{"formula": "CaIn6Ga", "sg": "P4/mmm", "case": "neutral In vacancy (site 1 of 2), 32-atom cell, from the pure elements", "xc": "PET-OMat-S (machine-learned potential)", "formation energy E_f [eV]": 0.5}
{"formula": "AlGa3Mg2O8", "sg": "C2/m, no. 12", "case": "neutral oxygen vacancy (next to 1 Al, 2 Ga and 1 Mg), 28-atom host supercell, chemical potentials taken from the elemental phases", "xc": "r²SCAN+rVV10", "formation energy E_f [eV]": 5.7}
{"formula": "Fe4WZn", "sg": "F-43m, no. 216", "case": "neutral zinc vacancy, 24-atom host supercell, chemical potentials taken from the elemental phases", "xc": "hybrid DFT (HSE06)", "remark": "doubtful: it includes the strain energy of another functional's geometry", "formation energy E_f [eV]": 2.9}
{"formula": "Cu3Pd7", "sg": "C2/m, no. 12", "case": "neutral palladium vacancy (site 1 of 4), 30-atom host supercell, Pd-rich regime", "xc": "MACE-MPA-0 (machine-learned potential)", "formation energy E_f [eV]": 1.3}
{"formula": "HfS2SnTe2", "sg": "Imma, no. 74", "case": "neutral sulfur antisite on the tin site, 24-atom host supercell, chemical potentials taken from the elemental phases", "xc": "DFT-PBEsol", "formation energy E_f [eV]": 2.0}
{"formula": "GeNTi2", "sg": "R-3m, no. 166", "case": "neutral titanium vacancy, 28-atom host supercell, chemical potentials taken from the elemental phases", "xc": "hybrid DFT (HSE06)", "remark": "doubtful: it includes the strain energy of another functional's geometry", "formation energy E_f [eV]": 1.8}
{"formula": "TaCoSi", "sg": "Pnma", "case": "neutral Co vacancy, 24-atom cell, from the pure elements", "xc": "vdW-DF", "remark": "doubtful: it includes the strain energy of another functional's geometry", "formation energy E_f [eV]": 1.8}
{"formula": "KLiTe2Zn", "sg": "I-4m2, no. 119", "case": "neutral potassium vacancy, 25-atom host supercell, chemical potentials taken from the elemental phases", "xc": "DFT (r2SCAN)", "formation energy E_f [eV]": 3.1}
{"formula": "Ta3NbP4", "sg": "Pmm2", "case": "neutral P vacancy (site 3 of 4), 32-atom cell, from the pure elements", "xc": "hybrid DFT (HSE06)", "remark": "doubtful: it includes the strain energy of another functional's geometry", "formation energy E_f [eV]": 4.8}
{"formula": "AgLa2Pt3Sn4", "sg": "P-4m2, no. 115", "case": "neutral platinum vacancy (5-fold site), 30-atom host supercell, chemical potentials taken from the elemental phases", "xc": "DFT (r2SCAN)", "formation energy E_f [eV]": 2.0}
{"formula": "Co2GePSr", "sg": "I4mm, no. 107", "case": "neutral cobalt interstitial, 25-atom host supercell, chemical potentials taken from the elemental phases", "xc": "hybrid DFT (HSE06)", "remark": "doubtful: it includes the strain energy of another functional's geometry", "formation energy E_f [eV]": 1.8}
{"formula": "Mo3Zn", "sg": "Pm-3n", "case": "neutral Mo vacancy, 32-atom cell, Mo-rich", "xc": "hybrid DFT (HSE06)", "remark": "doubtful: it includes the strain energy of another functional's geometry", "formation energy E_f [eV]": 3.4}
{"formula": "CdRb2SnTe4", "sg": "I-42m, no. 121", "case": "neutral cadmium vacancy, 32-atom host supercell, chemical potentials taken from the elemental phases", "xc": "DFT (r2SCAN)", "formation energy E_f [eV]": 3.1}
{"formula": "Al6P5Sb", "sg": "C2, no. 5", "case": "neutral aluminum vacancy (site 3 of 3), 36-atom host supercell, chemical potentials taken from the elemental phases", "xc": "r²SCAN+D3(BJ)-ATM", "formation energy E_f [eV]": 5.3}
{"formula": "HgSTe3Zn3", "sg": "P3m1, no. 156", "case": "neutral zinc vacancy (next to 4 Te), 32-atom host supercell, chemical potentials taken from the elemental phases", "xc": "DFT (r2SCAN)", "remark": "doubtful", "formation energy E_f [eV]": 1.8}
{"formula": "CuRh2Zr", "sg": "Fm-3m, no. 225", "case": "neutral copper vacancy, 32-atom host supercell, chemical potentials taken from the elemental phases", "xc": "optB86b-vdW", "remark": "doubtful: it includes the strain energy of another functional's geometry", "formation energy E_f [eV]": 1.6}
{"formula": "BeSe2Zn", "sg": "Cm, no. 8", "case": "neutral copper interstitial, 32-atom host supercell, chemical potentials taken from the elemental phases", "xc": "r²SCAN+D4", "remark": "doubtful: it includes the strain energy of another functional's geometry", "formation energy E_f [eV]": 3.4}
{"formula": "As3La2PPd4", "sg": "P-4m2, no. 115", "case": "neutral palladium vacancy (site 3 of 3), 40-atom host supercell, chemical potentials taken from the elemental phases", "xc": "PET-MAD-S 1.6 (machine-learned potential)", "formation energy E_f [eV]": 1.3}
{"formula": "As2Ga6P3Sb", "sg": "Pm, no. 6", "case": "neutral gallium vacancy (site 3 of 6), 24-atom host supercell, chemical potentials taken from the elemental phases", "xc": "PBEsol+D3", "remark": "doubtful: it includes the strain energy of another functional's geometry", "formation energy E_f [eV]": 2.8}
{"formula": "BeHg6Te7", "sg": "R3, no. 146", "case": "neutral tellurium vacancy (site 1 of 3), 28-atom host supercell, chemical potentials taken from the elemental phases", "xc": "DFT-PBEsol", "formation energy E_f [eV]": 1.3}
{"formula": "Ge4IrPt3Sr2", "sg": "P-4m2, no. 115", "case": "neutral strontium interstitial, 30-atom host supercell, chemical potentials taken from the elemental phases", "xc": "PET-MAD-S 1.6 (machine-learned potential)", "formation energy E_f [eV]": 3.8}
{"formula": "Al3As4In", "sg": "I2_12_12_1, no. 24", "case": "neutral lithium interstitial, 32-atom host supercell, chemical potentials taken from the elemental phases", "xc": "r²SCAN+D3(BJ)-ATM", "formation energy E_f [eV]": 0.5}
{"formula": "Sc6RhTe2", "sg": "P31m", "case": "neutral Sc-on-Te antisite, 27-atom cell, from the pure elements", "xc": "r²SCAN+SOC", "remark": "doubtful: it includes the strain energy of another functional's geometry", "formation energy E_f [eV]": 3.5}
{"formula": "FeLa2O6Sc", "sg": "P-1, no. 2", "case": "neutral oxygen vacancy (site 2 of 3), 30-atom host supercell, chemical potentials taken from the elemental phases", "xc": "r²SCAN+rVV10", "remark": "not the ground state; doubtful: it includes the strain energy of another functional's geometry", "formation energy E_f [eV]": 5.4}
{"formula": "GaSc3", "sg": "Pm-3m, no. 221", "case": "neutral carbon interstitial, 32-atom host supercell, Sc-rich regime", "xc": "DFT (LDA)", "remark": "doubtful: it includes the strain energy of another functional's geometry", "formation energy E_f [eV]": -2.2}
{"formula": "CoGa2Zr", "sg": "Cmcm, no. 63", "case": "neutral nitrogen interstitial, 32-atom host supercell, chemical potentials taken from the elemental phases", "xc": "PET-OMat-S (machine-learned potential)", "formation energy E_f [eV]": 0.0}
{"formula": "Al6Ge2Rh", "sg": "P31m, no. 157", "case": "neutral rhodium antisite on the germanium site, 54-atom host supercell, chemical potentials taken from the elemental phases", "xc": "WC", "remark": "doubtful: it includes the strain energy of another functional's geometry", "formation energy E_f [eV]": -2.1}
{"formula": "Al3Ti2Zn", "sg": "P6_3/mmc, no. 194", "case": "neutral zinc antisite on the titanium site, 36-atom host supercell, chemical potentials taken from the elemental phases", "xc": "vdW-DF2", "remark": "doubtful: it includes the strain energy of another functional's geometry", "formation energy E_f [eV]": 1.6}
{"formula": "Cl3GeK", "sg": "P-1, no. 2", "case": "neutral chlorine vacancy (2-fold site), 30-atom host supercell, chemical potentials taken from the elemental phases", "xc": "r²SCAN+D3(BJ)-ATM", "remark": "doubtful: it includes the strain energy of another functional's geometry", "formation energy E_f [eV]": 3.2}
{"formula": "CaInPd", "sg": "P31m, no. 157", "case": "neutral palladium vacancy (next to 3 Ca and 6 In), 27-atom host supercell, chemical potentials taken from the elemental phases", "xc": "r²SCAN+SOC", "remark": "doubtful: it includes the strain energy of another functional's geometry", "formation energy E_f [eV]": 1.7}
{"formula": "CoFeMnV", "sg": "F-43m, no. 216", "case": "neutral cobalt vacancy, 32-atom host supercell, chemical potentials taken from the elemental phases", "xc": "DFT-PBEsol", "remark": "doubtful", "formation energy E_f [eV]": 2.4}
{"formula": "C2HfTa", "sg": "R-3m, no. 166", "case": "neutral hafnium vacancy, 28-atom host supercell, chemical potentials taken from the elemental phases", "xc": "DFT (r2SCAN)", "formation energy E_f [eV]": 6.1}